[optB86b-vdW] KTl2TaO4 (Cm): directionally averaged hole effective mass (harmonic mean) = 1.261 m0
[TASK] KAsF4 (C2) (remark: doubtful): directionally averaged hole effective mass (harmonic mean) = 7.735 m0
[r²SCAN+D4] BiSb3Te4Br4 (Cm): directionally averaged hole effective mass (harmonic mean) = 0.802 m0
[LDA] RbKNaAs (P63mc) (remark: doubtful: the gap is so narrow that the bands may be inverted): directionally averaged hole effective mass (harmonic mean) = 0.818 m0
[mBEEF] Cd3Sc3As3SeS2 (Cm) (remark: doubtful): directionally averaged hole effective mass (harmonic mean) = 1.847 m0
[LDA+U] SrLi2O2 (I41/amd): directionally averaged hole effective mass (harmonic mean) = 1.580 m0, Voigt–Reuss–Hill shear modulus = 43.01 GPa, Young's modulus E in the Hill approximation = 109.3 GPa, elastic tensor component C11 = 133.3 GPa, elastic tensor component C12 = 25.12 GPa
[SOGGA11] MgHgS2 (Pmc21): directionally averaged hole effective mass (harmonic mean) = 0.705 m0, Voigt–Reuss–Hill shear modulus = 16.79 GPa, Young's modulus E in the Hill approximation = 43.38 GPa, Poisson's ratio νH in the Hill approximation = 0.291, speed of sound (longitudinal, polycrystalline) = 3.527 km s⁻¹, transverse elastic wave velocity in the polycrystal = 1.913 km s⁻¹
[MVS] LaBiO4 (C2/c) (remark: doubtful): directionally averaged hole effective mass (harmonic mean) = 2.284 m0